[HSE06 hybrid DFT] c-BN, Mg_B-Mg_B, charge -1, spin 1/2, about C2v symmetry, nucleus: Mg with 4 N at 1.82 to 1.86 Å, part of the defect, 1.86 Å from the atom with the most spin, mean of 2 alike: magnesium-25 quadrupole coupling constant eQV_zz/h = 17.1 MHz, η_EFG = 0.08, integrated spin magnetization in the atom's Voronoi volume = 0.016 electrons, PAW-sphere s spin population of the atom = -0.002 electrons, integrated p spin density inside the atomic PAW sphere = 0.007 electrons, N_d↑ − N_d↓ in the atom's PAW sphere = 0.009 electrons
[HSE06 hybrid DFT] oxygen vacancy with an added nitrogen atom near the interface of orthorhombic HfO2(100) deposited on amorphous SiO2, located 0.3 Å inside the orthorhombic HfO2 layer from interface 1 (remark: one site in one model; the defect moves or rebonds away from this site): net spin polarization N↑ − N↓ in charge state +5 = 0.00 μB, shortest interatomic distance from the N atom to a bonded neighbour, O, charge state +5 = 1.199 Å, IAO-based partial atomic charge on N at total charge +5 = 0.32 e
[rev-vdW-DF2] chd adsorbed on Ru(0001) precovered with 11.8 H per nm², 1.02 nm² cell, chd: 1,3-cyclohexadiene: net adsorbate charge (Bader partitioning of the electron density) = -0.29 e, work-function difference between the surface with and without the adsorbate = -0.83 eV, harmonic ν_max of the adsorbate = 3007 cm-1
[HSE06 hybrid DFT] zinc-blende Ge0.5Si0.5 (space group F-43m, #216), point defect Li_Si (remark: may be too deep; unreliable, as a larger cell changes the relaxation energy greatly): reorganization energy for hole capture by the q = -2 defect = 0.15 eV, mean phonon energy ħω for hole capture at q = -2 = 32 meV
[r2SCAN meta-GGA] amorphous In-Ga mixed oxide with a molar In-to-Ga ratio of 1:5, O atom (bonded to 2 In and 1 Ga; 3.51 Å from the defect) at interstitial H (charge -1; as a hydroxyl; nearest metals Ga at 2.3 Å, Ga at 2.8 Å, Ga at 2.8 Å, Ga at 2.8 Å and Ga at 3.2 Å) (remark: not checked against measurements; a learned potential made the glass; the structure isn't a minimum in HSE06; metals trap two of the electrons, and in HSE06 such forms are almost never as stable as charge +1; without the cell's charged background, about 0.2 eV higher per unit of positive charge; with the core hole its sign may differ): initial-state O 1s core-level shift (CLS) from the mean O binding energy in the defect-free film = -0.42 eV, O 1s binding energy shift without final-state effects, relative to the same atom in the absence of the defect = -0.01 eV
[r2SCAN meta-GGA] Mg_Hf point defect close to the interface of amorphous HfO2 on amorphous InGaZn4O7, within a-HfO2, 0.7 Å beyond interface 1, first shell of 5 O (remark: one site in one model; involves a charge at which the stack's own anions bond to each other; the same calculation in HSE06 missed its lab check): effective Hubbard correlation energy U of the defect at charge 0 = 0.32 eV
[ωB97M-V//ωB97X-D3(BJ)] the gas-phase protolysis Nb(NH2)2F3 + NH3 → Nb(NH2)3F2 + HF (remark: this method missed its lab check on transition metals' reaction enthalpies): ΔH of reaction at 298 K = 88.2 kJ/mol, reaction Gibbs free energy (T = 100 °C, p = 1 bar) = 92.0 kJ/mol, reaction Gibbs free energy (T = 200 °C, p = 1 bar) = 92.7 kJ/mol, reaction Gibbs free energy (T = 300 °C, p = 1 bar) = 93.2 kJ/mol, reaction Gibbs free energy (T = 400 °C, p = 1 bar) = 93.5 kJ/mol
[LAK on r2SCAN geometries] amorphous Ga-Zn mixed oxide with a molar Ga-to-Zn ratio of 2:1, O atom (bonded to 3 Ga; 3.51 Å from the defect) at an O vacancy (charge +2; the missing O was bonded to 3 Ga; nearest metals Ga at 1.9 Å, Ga at 1.9 Å, Ga at 2.1 Å, Ga at 3.2 Å and Zn at 3.5 Å) (remark: such values missed their lab check; a learned potential made the glass; includes a lasting rearrangement of the glass; the sign means little, as η is near 1): ¹⁷O quadrupole coupling constant (C_Q) = -4.58 MHz
[HSE06 on r2SCAN geometries] amorphous indium gallium zinc oxide with an atomic ratio of In:Ga:Zn = 2:1:3, O atom (bonded to 3 In; 3.00 Å from the defect) at an O vacancy (charge +2; the missing O was bonded to 2 In and 1 Zn; nearest metals Zn at 2.1 Å, In at 2.4 Å, In at 2.8 Å, Zn at 3.1 Å and Zn at 3.1 Å) (remark: such values missed their lab check; a learned potential made the glass; includes a lasting rearrangement of the glass): ¹⁷O quadrupole coupling constant (C_Q) = 4.58 MHz
[DD-RSH-CAM] monoclinic Al7BN8 (space group Cm, #8), point defect Pb_B, atomically ordered alloy (remark: a charge may not be stable; this method missed its lab check on levels): 300 K emission peak width (FWHM) for capture of a VBM hole by the 0 charge state = 0.66 eV
[RPBE ΔSCF on r2SCAN+rVV10 geometries] Pd(111) (clean surface), Cl atom (bonded to 3 Pd of the surface) of the adsorbed product of the step MoCl5 → MoCl4* + Cl*, adsorbate coverage of 0.95 per nm² (remark: its lab check passed, but had no case like this; may be in another magnetic state; the product may have lower forms): E_B(Cl 2p3/2) (E_F = 0, calibrated to one experimental line) = 198.04 eV
[HSE06 hybrid DFT] 4H-SiC (space group P63mc, #186), vanadium incorporated on the silicon sublattice next to arsenic incorporated on the silicon sublattice, 4H structure, defect charge 0, electron spin 1, one hexagonal and one quasicubic Si lattice site, nearly Cs-symmetric: net unpaired spin on all arsenic atoms combined = 0.01 electrons, net unpaired spin on all carbon atoms combined = 0.02 electrons, net unpaired spin on all silicon atoms combined = 0.10 electrons, net unpaired spin on all vanadium atoms combined = 1.87 electrons
[ωB97X-D3(BJ)] gas-phase reaction ZrCl3I + HI → ZrCl2I2 + HCl: length of the reacting Zr–Cl bond in the first reactant = 2.31 Å, BO_Mayer(Zr–Cl) of the reacting bond in reactant 1 = 1.13, Hirshfeld charge of Zr in the first reactant = 0.56 e, R_H–I (reacting bond in reactant 2) = 1.61 Å, Mayer bond index for the H-I bond that reacts in the second reactant = 0.99
[RPBE] cubic ScN (space group Fm-3m, #225), [100] tensile deformation with full transverse and shear relaxation (remark: the same calculation in r2SCAN missed its lab check; in r2SCAN an instability sets in before the peak): ideal tensile strength (ITS, first local maximum in true stress) = 19.3 GPa
[transition-state theory on HSE06-D3(BJ)//r2SCAN+rVV10] Ge(110), with one F on each top Ge atom, etch step (*Ge)(*GeF)2GeF + MeOH(g) → (*Ge)(*GeF)2Ge(OCH3) + HF(g) (MeOH replacing F), 1.36 nm² cell (remark: r2SCAN+rVV10 missed its lab check on barriers): log10(rate/s⁻¹) per free site, from the gas at 1 Torr and 25 °C = -0.2, log10(rate/s⁻¹) per free site, from the gas at 1 Torr and 250 °C = 0.2, log10(rate/s⁻¹) per free site, from the gas at 1 Torr and 600 °C = 0.6, log10 of the first-order rate constant in s⁻¹ for reaction of the adsorbed reactant at 25 °C = 1.6, log10 of the first-order rate constant in s⁻¹ for reaction of the adsorbed reactant at 250 °C = 6.1, log10 of the first-order rate constant in s⁻¹ for reaction of the adsorbed reactant at 600 °C = 8.5
[r2SCAN meta-GGA] α-Al2O3 (space group R-3c), C on Al's site next to a vacancy of O, net spin 0 μB at charge +3 and 1 μB at charge +2, in a metastable form at charge +3 (remark: one charge is never the lowest (negative U); such values missed their lab check): structural relaxation energy of the q = +3 state from the atomic positions of the q = +2 state = 2.14 eV, Huang–Rhys factor in charge state +3, starting from the geometry of charge state +2 = 28, effective vibrational energy ħΩ of the charge +3 state along the +3/+2 configuration coordinate = 70 meV, structural relaxation energy of the q = +2 state from the atomic positions of the q = +3 state = 2.17 eV, Huang–Rhys factor in charge state +2, starting from the geometry of charge state +3 = 27, effective vibrational energy ħΩ of the charge +2 state along the +3/+2 configuration coordinate = 77 meV